Simulation summary

When the (100) surface of IrCoNi2Al4 in I4mm (6.0 Å film) is calculated with HSE06 (remark: doubtful: it includes the strain energy of another functional's geometry), the surface energy is 2.03 J/m².
When a NaCsPo(100) slab in P4/nmm (film thickness 5.4 Å) is calculated with r2SCAN, the surface energy is 0.23 J/m².
We ran PBEsol on a Nb₃Ta₂Zr(110) slab in P4/mmm (film thickness 4.7 Å) and found that its surface energy is 2.20 J/m².
We ran HSE06 on an Al₆Cu₇(101̄1) slab in R3̄m (film thickness 12.4 Å) (remark: doubtful: it includes the strain energy of another functional's geometry) and found that its surface energy is 1.16 J/m².
We ran r2SCAN+D3(BJ) on an AlIrTh(101̄0) slab in P6̄2m (film thickness 6.2 Å) and found that its surface energy is 1.84 J/m².
When the (110) surface of Y5Ir4In in P4/mmm (9.4 Å film) is calculated with r2SCAN, the surface energy is 1.28 J/m².
We ran HSE06 on the (10-10) surface of hcp Sn in P63/mmc (11.7 Å film) (remark: doubtful: it includes the strain energy of another functional's geometry) and found that its surface energy is 0.37 J/m². Experimentally, Sn (I41/amd) has a mean surface energy of 0.68 J/m² (solid at melting point).
We ran PBEsol on the (001) surface of Fe2Co in Fmmm (5.9 Å film) and found that its surface energy is 2.87 J/m².
We ran r2SCAN on a VTi₃C₂Sb₂(112̄0) slab in P3m1 (film thickness 8.0 Å) and found that its surface energy is 1.72 J/m².
When an In₂Ti₃Se₆(010) slab in C2/m (film thickness 10.6 Å) is calculated with PBEsol, the surface energy is 0.63 J/m².
When a clinopyroxene ScNaGe₂O₆(001) slab (film thickness 10.7 Å) is calculated with HISS (remark: doubtful: it includes the strain energy of another functional's geometry), the surface energy is 1.28 J/m².
We ran MS0 on a GaZn₃Sr₃(010) slab in P1̄ (film thickness 11.1 Å) (remark: doubtful: it includes the strain energy of another functional's geometry) and found that its surface energy is 0.39 J/m².
When an Al₂Ga₂NP₃(112̄0) slab in R3m (film thickness 7.3 Å) is calculated with r2SCAN+D3(BJ), the surface energy is 0.76 J/m².
We ran HISS on a Zn₂MgO₃(010) slab in Cc (film thickness 9.6 Å) (remark: doubtful: it includes the strain energy of another functional's geometry) and found that its surface energy is 1.28 J/m².
We ran TM on a Ru₂LaGe₂(100) slab in I4/mmm (film thickness 6.4 Å) (remark: doubtful: it includes the strain energy of another functional's geometry) and found that its surface energy is 2.12 J/m².
We ran PBEsol+D3 on a Cd₅SSe₂Te₂(010) slab in Cm (film thickness 8.8 Å) (remark: doubtful: it includes the strain energy of another functional's geometry) and found that its surface energy is 0.46 J/m².
We ran MEAM (force field) on a Co(0001) slab in P6/mmm (film thickness 5.6 Å) and found that its surface energy is 1.89 J/m². In the lab, Co (phase not stated) shows a mean surface energy of 2.282 J/m² (high temperature, printed temperature unit doubtful).
When a CrScAs₂(112̄0) slab in R3̄m (film thickness 7.5 Å) is calculated with mBEEF (remark: doubtful: it includes the strain energy of another functional's geometry), the surface energy is 1.25 J/m².
We ran r2SCAN on the (010) surface of TiNbNi in Ima2 (12.1 Å film) and found that its surface energy is 2.43 J/m².
When the (100) surface of HfSnSe2Te2 in C2/m (12.4 Å film) is calculated with r2SCAN (remark: doubtful: it includes the strain energy of another functional's geometry), the surface energy is -0.04 J/m².
We ran BEEF-vdW on the (11-20) surface of SrCa2Mg2Ga2 in R-3m (7.3 Å film) (remark: doubtful: it includes the strain energy of another functional's geometry) and found that its surface energy is 0.68 J/m².
When an Ag₂CaS₂(112̄0) slab in P3̄m1 (film thickness 6.2 Å) is calculated with LDA (remark: doubtful: it includes the strain energy of another functional's geometry), the surface energy is 0.86 J/m².
We ran SevenNet-0 (machine-learned potential) on an Y₅CS₅(100) slab in C2/m (film thickness 11.5 Å) and found that its surface energy is 1.13 J/m².
We ran PBEsol on a BaS₃(100) slab in Aea2 (film thickness 6.8 Å) and found that its surface energy is 0.28 J/m².